Computed values

formula  symmetry  system  theory  remark  result
polar orthorhombic (Pca21) HfO2  -  (111) film at 0% biaxial strain, uniform polarization reversal with the polar and spacer layers swapping roles  r²SCAN  not checked against measurements; another path to the same state is lower  ferroelectric switching barrier 68.4 meV per formula unit
a-InGaZnO₄  -  Zn atom (neighbours O at 1.94, 1.95 and 2.01 Å; nearest metal Ga at 2.90 Å; 1.91 Å from the defect) at an O vacancy (charge +1; the missing O was bonded to 2 Ga and 2 Zn; nearest metals Ga at 1.6 Å, Zn at 1.9 Å, Zn at 2.4 Å, Ga at 2.4 Å and Zn at 3.5 Å)  r²SCAN  a learned potential made the glass; this form is never the stable one in HSE06  s-like net spin within the atom's PAW radius 0.046 electrons; p-projected spin density integrated over the atomic PAW sphere 0.048 electrons; atomic d spin population ρd within the PAW radius 0.009 electrons
SiF2 adsorbed on Mo(111)  -  -  detailed balance with unit sticking on rev-vdW-DF2  this method missed its lab check on binding energies  log10 k_des(200 °C) in s⁻¹ -14.1; log10 k_des(300 °C) in s⁻¹ -8.7; log10 k_des(400 °C) in s⁻¹ -4.9
electron-induced cleavage of a free CrO₂(OH) molecule into neutral CrO₂, the OH⁺ fragment ion and 2 outgoing electrons  -  -  r2SCAN-D4//ωB97X-D3(BJ)  not checked against measurements; the double hybrid and the other functionals disagree  thermodynamic energy threshold E_thr at 0 K 17.37 eV
gaseous FeI(CO)3  -  name: tricarbonyliodoiron  binary-encounter-Bethe (BEB) theory on Hartree-Fock orbitals with an ωB97M-V threshold  not checked against measurements; Hartree-Fock's electronic state may differ from DFT's; a ground state's spin is unsure  maximum total electron ionization cross section σ_max 15.3 Å²; electron impact energy at maximum σ_ion 83 eV
pristine (100) surface of TiN  -  reaction Ru(tmm)(CO)3 → Ru(tmm)(CO)2* + CO* (Ru(tmm)(CO)3 = tricarbonyl(trimethylenemethane)ruthenium) at a full inhibitor layer of CF3COOH (bound by CF3COOH → C2O2F3* + ½ H2; 5.6 per nm²), 1.78 nm² supercell, gas pressure 10 Pa  transition-state theory on optB88-vdW//r2SCAN+rVV10  not checked against measurements; from a constrained structure, not a true saddle; with estimated vibrations  log10 of the reactive sticking coefficient at 250 °C -58.3
gaseous PbS2  -  name: lead disulfide  ωB97M-V//ωB97X-D3(BJ)  not checked against measurements; spin-contaminated  vertical electron detachment energy of the anion 3.23 eV
CH adlayer on the Si-terminated TaSi₂(101̄2) surface  -  supercell area of 1.53 nm²  rev-vdW-DF2  -  electron work function at a surface coverage of 0.7 nm⁻² 4.86 eV; Δq_Bader per adsorbate (mean, negative for electron gain) at 0.7 nm⁻² -1.72 e; electron work function at a surface coverage of 2.0 nm⁻² 4.72 eV; Δq_Bader per adsorbate (mean, negative for electron gain) at 2.0 nm⁻² -1.64 e; electron work function at a surface coverage of 3.9 nm⁻² 4.46 eV; Δq_Bader per adsorbate (mean, negative for electron gain) at 3.9 nm⁻² -1.60 e
gas-phase reaction HfCp2Cl2 + Si(OH)(NH2)3 → Hf(OSi(NH2)3)CpCl2 + CpH  -  second reactant: a molecular model of a silanol on nitride; surface modeled: silicon nitride  transition-state theory with Eckart tunneling on ωB97M-V//ωB97X-D3(BJ)  not checked against measurements; another of the model's groups binds in the highest saddle, which may lie too low  log10 of the reaction efficiency k/k_coll at 100 °C in the high-pressure limit -12.0; log10 of the reaction efficiency k/k_coll at 200 °C in the high-pressure limit -11.2; log10 of the reaction efficiency k/k_coll at 300 °C in the high-pressure limit -10.6; log10 of the reaction efficiency k/k_coll at 400 °C in the high-pressure limit -10.2
gas-phase dissociative ionization e⁻ + SnMeEt → SnMe + C2H5⁺ + 2 e⁻  -  -  ωB97M-V//ωB97X-D3(BJ)  not checked against measurements  thermodynamic energy threshold E_thr at 0 K 10.15 eV
quartz (SiO₂)  P3₂21, no. 154  (Fᵢ–Hᵢ) defect complex, N↑ − N↓ equivalent to 1 μB at q = +1 and 0 μB at q = 0, higher-lying local minimum at q = +1  DD-r2SCAN  from an extrapolated curve; such barriers missed their lab check, and real ones can be far lower  classical hole-capture energy barrier from the crossing of the configuration-coordinate curves, initial charge 0 0.00 eV; Marcus barrier height for hole trapping at the defect with charge 0 0.02 eV
beta-Si₃N₄  -  Snᵢ center, in the lowest-lying minimum on its diffusion path  r²SCAN  not checked against measurements  defect relaxation volume for q = 0 7.9 Å³
(111)-oriented SrF₂ surface  -  reaction Sr* + 2 F* + 2 CH4(g) → Sr vacancy + Sr(CH3)2(g) + 2 HF(g) at a top Sr atom (originally bonded to 7 F), 1.29 nm² supercell  HSE06-D3(BJ)//r2SCAN+rVV10  r2SCAN+rVV10 missed its lab check on which materials etch  overall reaction energy per atom removed 12.05 eV
C_Si in NiSi(111) (Ni/Si-terminated, site depth 2.5 Å)  -  crystal axes b, a, c in order of increasing length  rev-vdW-DF2  metastable, as a structure with a displaced host atom lies lower  height of the carbon atom over the uppermost atoms of the pristine surface -2.68 angstrom; Δr(C) relative to the lattice site 0.33 angstrom; C–Ni nearest-neighbour distance 1.90 angstrom; Bader net atomic charge Q(C) -0.71 e; maximum host-atom displacement 0.56 angstrom
gas-phase reaction Ag(MeCp) → Ag + MeCp  -  -  PBE0-D3(BJ)  not checked against measurements  bond dissociation enthalpy at 298 K 132.1 kJ/mol; ΔrS(298 K, 1 bar) 122 J/(mol K)
amorphous In-Ga-Zn-O (In:Ga:Zn = 2:1:2)  -  Zn atom (neighbours O at 1.91, 1.94 and 1.96 Å; nearest metal Zn at 2.82 Å; 1.89 Å from the defect) at an O vacancy (charge +1; the missing O was bonded to 2 In and 2 Zn; nearest metals Zn at 1.8 Å, Zn at 1.9 Å, In at 2.2 Å, In at 2.6 Å and Ga at 3.3 Å)  LAK on r2SCAN geometries  a learned potential made the glass; it may ionize in a larger cell; this form is never the stable one in HSE06  s-like net spin within the atom's PAW radius 0.035 electrons; p-projected spin density integrated over the atomic PAW sphere 0.043 electrons; atomic d spin population ρd within the PAW radius 0.010 electrons